Simulation summary

Within r2SCAN+U, V12O29 in #2 is found to have a volume of 12.2 Å³ per atom.
LiGe2VO6 in P21/c was studied in r2SCAN+U, where its magnetic moment equals 0.00 μB per atom.
Within r²SCAN, Pd3Au4Zn2 in Immm is found to have a states at Fermi level with spin-orbit coupling of 0.31 per eV per atom.
BiTe2 in #12 was studied in r2SCAN+rVV10, where its bulk over shear modulus equals 2.29, its longitudinal sound speed equals 2.30 km/s, its transverse sound speed equals 1.21 km/s, its mean sound speed equals 1.35 km/s, its Debye temperature equals 123 K and its minimum lattice thermal conductivity equals 0.24 W/(m K).
Within r²SCAN, Ti2VZn2 in #12 is found to have a states at the Fermi level of 0.69 per eV per atom.
Within r2SCAN+U, V4O9 in #12 is found to have an electron effective mass of 5.80 electron masses.
AgAu6Zn4 in I-42m was studied in r²SCAN, where its volume equals 17.4 Å³ per atom.
Within r²SCAN, La2TiPt3Ga4 in #115 is found to have a resistivity times mean free path along worst axis of 21.1 ×10⁻¹⁶ Ω m².
Within r²SCAN, Rb2Pd3ZrS6 in #69 is found to have a band centre from the valence band top (filled shells, S 3p) of -2.75 eV.
Within r²SCAN, the 99Ru Mössbauer spectrum of VRuSi in Ima2 is found to have a mean isomer shift against Ru metal of -0.18 mm/s.
Pt2ZrGa in P63/mmc was studied in r²SCAN, where its states at Fermi level with spin-orbit coupling equals 0.50 per eV per atom.
RhPt3Ge2 in #26 was studied in r²SCAN, where its field gradient Vzz (Rh) equals -0.97 ×10²¹ V/m² and its field gradient's asymmetry (Rh) equals 0.88.
Within r²SCAN, SrRh2Zn in #166 is found to have a bulk modulus of 81 GPa.
Lu2OsAg in #225 was studied in r²SCAN, where its states at the Fermi level equals 0.52 per eV per atom.
Within r2SCAN+U, cubic Mn-I boracite (Mn3B7O13I) is found to have a quadrupole coupling size (I) of 7.80 MHz and a highest NQR line (I) of 2.34 MHz.
Within r²SCAN, Hf4C2SeS in #187 is found to have an absorption of a small sphere in water (400 to 700 nm) of 21 μm²/μm³ and an absorption of a small sphere in water (700 to 1350 nm) of 5.3 μm²/μm³.